Calculated properties

Compound & Space group & Case & Theory & Remark & Result \\
\hline
hexagonal Ge2Sb2Te5 & - & +1.5% shear strain between [1-100] and [0001] & rev-vdW-DF2 & doubtful: the k-mesh, or the interpolation on it, may be too coarse & DOS within ~0.2 eV of E_F 0.111 states/eV per atom \\
CuBiW2O8 & P1 & - & PBEsol & doubtful & CBM effective mass 1.28 m_0 \\
C4H6Cl10Si4 & P-1 & at 4 GPa & r2SCAN+D3(BJ) & - & longest H bond length in the first coordination shell 1.096 angstrom; relative change in volume ΔV/V_0 -17.86 % \\
Fe4Pt2Au3 & Imm2 & - & PET-OMat-S (machine-learned potential) & - & cell volume per atom 14.9 Å3/atom \\
W2TiSiC4 & P3m1 & - & HSE06 & - & theoretical electronic band gap 0.00 eV \\
V2O5 & Pbam & +1.5% shear strain between [010] and [001] & r2SCAN & - & CBM effective mass 1.01 m_0 \\
BiSc5Se6Te3 & P3m1 & - & optB88-vdW & doubtful: it includes the strain energy of another functional's geometry & ΔE_f -1.39 eV/atom \\
GdSn3 & P4/mmm & -0.5% uniaxial strain along [110] & HSE06 & - & net spin moment 0.00 Bohr magnetons per atom \\
Ta7Ni & Im-3m & - & PBEsol+DMFT & - & largest long-lived d-shell local moment in the paramagnetic state 0.106 Bohr magnetons; largest instantaneous d-shell magnetic moment 1.093 Bohr magnetons; mass enhancement m*/m 1.061 \\
BaCaHgP2 & Cmc21 & - & r2SCAN & - & cell volume per atom 26.5 Å3/atom \\
HfPd2Co & P4/mmm & - & MACE-MPA-0 (machine-learned potential) & - & cell volume per atom 15.2 Å3/atom \\
PtNi7 & P-6m2 & - & MS-B86bl & - & DOS within ~0.2 eV of E_F 1.196 states/eV per atom; spin polarisation of the electronic states near the Fermi level -71.43 %; maximum spin magnetic moment on a single atom 0.827 Bohr magnetons \\
Mg3ZnV2O8 & R-3m & - & r2SCAN & - & maximum spin magnetic moment on a single atom 1.035 Bohr magnetons \\
MnIrZn4 & C2/m & - & SevenNet-0 (machine-learned potential) & - & cell volume per atom 13.7 Å3/atom \\
MnFeSe2 & P-4m2 & -1.5% uniaxial strain along [001] & TM & - & net spin moment 0.92 Bohr magnetons per atom \\
C10H14O4Pt & P-1 & at 2 GPa & HSE06+D3 & - & theoretical smallest direct gap 3.621 eV \\